Q: What does r2SCAN+D3(BJ)+SOC give for CdHg4SSe4 in Imm2 (remark: doubtful: it includes the strain energy of another functional's geometry)?
A: The E$_{form}$ is -0.4 eV atom⁻¹.

Q: What does HSE06+D3(BJ) give for a free-standing 2D crystal of VSn$_2$S$_5$Se in Cm (1 layer) (remark: doubtful: it includes the strain energy of another functional's geometry)?
A: The E$_{form}$ is -0.5 eV atom⁻¹.

Task: estimate the PBEsol result for Zn$_2$Ge$_3$O$_8$ in C2/m.
Answer: E$_{form}$ -1.7 eV atom⁻¹

Q: What does rVV10 give for a free-standing 2D crystal of AlPSe$_3$ in R3 (1 layer)?
A: The E$_{form}$ is -0.3 eV atom⁻¹.

Q: What does PBEsol give for V$_4$Co$_4$SiGe$_3$ in P$\bar{4}$3m?
A: The E$_{form}$ is -0.5 eV atom⁻¹.

Task: estimate the LDA result for In4GaAs3N2 in C2/m (remark: doubtful: it includes the strain energy of another functional's geometry).
Answer: E$_{form}$ 0.1 eV atom⁻¹

Q: What does PET-MAD-S 1.6 (machine-learned potential) give for Sc$_2$VC$_2$ (scandium vanadium carbide) in C2/c?
A: The E$_{form}$ is -0.7 eV atom⁻¹.

Task: estimate the LDA result for Al$_5$GaSe$_6$ (aluminum gallium selenide) in Cm.
Answer: E$_{form}$ -0.7 eV atom⁻¹

Q: What does r2SCAN+rVV10 give for X1-Lu$_2$SiO$_5$?
A: The E$_{form}$ is -3.7 eV atom⁻¹.

Task: estimate the HSE06 result for Li$_4$Ba$_2$As$_3$P in Amm2.
Answer: E$_{form}$ -1.0 eV atom⁻¹

Q: What does vdW-DF2 give for Pt$_3$NiO$_8$ (platinum nickel oxide) in R$\bar{3}$m (remark: doubtful: it includes the strain energy of another functional's geometry)?
A: The E$_{form}$ is -0.7 eV atom⁻¹.

Task: estimate the HSE06 result for the Mo-Pt compound MoPt$_4$ in I4/mmm (remark: doubtful: it includes the strain energy of another functional's geometry).
Answer: E$_{form}$ -0.2 eV atom⁻¹

Task: estimate the r²SCAN result for NiAs-type BaO in P63/mmc.
Answer: E$_{form}$ -2.7 eV atom⁻¹
In experiments on BaO (cubic, Fm-3m), the formation enthalpy is -558.1 kJ/mol (293 K).

Task: estimate the MS-B86bl result for Y2Co2Ga in C2/c (remark: doubtful: it includes the strain energy of another functional's geometry).
Answer: E$_{form}$ -0.4 eV atom⁻¹

Task: estimate the MACE-MPA-0 (machine-learned potential) result for Pd$_{10}$Pb$_2$BiSb (palladium lead bismuth antimonide) in I4/mmm.
Answer: E$_{form}$ -0.3 eV atom⁻¹

Q: What does LDA give for the Mg-Y-Pt-Pd compound Mg$_3$Y$_3$PtPd$_2$ in P$\bar{6}$2m (remark: doubtful: it includes the strain energy of another functional's geometry)?
A: The E$_{form}$ is -0.8 eV atom⁻¹.

Task: estimate the PBEsol result for Ba$_4$In$_2$TeSe$_7$ in P1.
Answer: E$_{form}$ -1.3 eV atom⁻¹

Task: estimate the SCAN result for SrCaMg$_4$O$_6$ (strontium calcium magnesium oxide) in C2 (remark: doubtful: it includes the strain energy of another functional's geometry).
Answer: E$_{form}$ -2.9 eV atom⁻¹

Task: estimate the r²SCAN result for the Ca-Ag-Sn compound CaAg$_2$Sn in Pmmn (remark: doubtful: it relaxed to a cell whose proportions differ from the given one's by over 8%).
Answer: E$_{form}$ -0.4 eV atom⁻¹

Q: What does SCAN+rVV10 give for BeZn$_7$Te$_8$ (beryllium zinc telluride) in Amm2 (remark: doubtful: it includes the strain energy of another functional's geometry)?
A: The E$_{form}$ is -0.4 eV atom⁻¹.

Q: What does r²SCAN give for Zn$_6$Se$_5$Te in P31m?
A: The E$_{form}$ is -0.8 eV atom⁻¹.

Q: What does LDA give for wurtsalt ZnZrN$_2$ in P3m1 (remark: doubtful: it includes the strain energy of another functional's geometry)?
A: The E$_{form}$ is -1.2 eV atom⁻¹.

Q: What does r2SCAN+D3(BJ) give for PtInF$_6$ (platinum indium fluoride) in C2/m?
A: The E$_{form}$ is -1.9 eV atom⁻¹.

Q: What does PBEsol give for FeCoNi2 in P-3m1?
A: The E$_{form}$ is 0.0 eV atom⁻¹.